alpha-Si3N4, C_N, at the 2a Wyckoff position with 3 Si nearest neighbours, average distance 1.73 Å by r2SCAN meta-GGA => d_NN(C–N) at q = +1 1.65 angstrom, C displacement from the ideal lattice site, charge state +1 0.59 angstrom
InAl7N8 (Cm), interstitial C, an ordered alloy by HSE06 hybrid DFT => d_NN(C–N) at q = +4 1.36 angstrom, d_NN(C–N) at q = +2 1.17 angstrom, d_NN(C–N) at q = +1 1.24 angstrom, d_NN(C–N) at q = 0 1.31 angstrom, d_NN(C–N) at q = -1 1.39 angstrom, d_NN(C–N) at q = -2 1.54 angstrom
monoclinic YAl3N4 (Cm), C_N, ordered alloy, Wyckoff position 2a, neighbors: 2 Al + 2 Y, mean distance 1.99 Å by HSE06 hybrid DFT (remark: this charge state isn't settled) => d_NN(C–N) at q = +4 1.18 angstrom, C displacement from the ideal lattice site, charge state +4 2.38 angstrom, d_NN(C–N) at q = +3 1.18 angstrom, C displacement from the ideal lattice site, charge state +3 2.40 angstrom, d_NN(C–N) at q = +2 1.46 angstrom, C displacement from the ideal lattice site, charge state +2 0.84 angstrom
wurtzite GaN, C_i by DD-RSH-CAM => d_NN(C–N) at q = +4 1.21 angstrom, d_NN(C–N) at q = +2 1.16 angstrom, d_NN(C–N) at q = +1 1.23 angstrom, d_NN(C–N) at q = 0 1.31 angstrom, d_NN(C–N) at q = -1 1.39 angstrom
monoclinic ordered Sc0.125Al0.875N (Cm), C_Al, ordered alloy, Wyckoff position 2a, coordinated by 4 N at an average distance of 1.91 Å by r2SCAN meta-GGA => d_NN(C–N) at q = +1 1.39 angstrom, C displacement from the ideal lattice site, charge state +1 0.64 angstrom, d_NN(C–N) at q = -2 1.43 angstrom, C displacement from the ideal lattice site, charge state -2 1.16 angstrom
orthorhombic Ta3N5 (Cmcm), C_Ta, 8f Wyckoff site, 6 N neighbours, mean distance 2.09 Å by HSE06 hybrid DFT => d_NN(C–N) at q = +3 1.45 angstrom, C displacement from the ideal lattice site, charge state +3 0.73 angstrom, d_NN(C–N) at q = -1 1.37 angstrom, C displacement from the ideal lattice site, charge state -1 1.10 angstrom